r2SCAN on a learned potential's geometries run on added sulfur atom in amorphous MoN, mean over cells (remark: a learned potential made the glass; too high, as those sites weren't relaxed in DFT) finished: median energy of metastable sites above the most stable site = 4.02 eV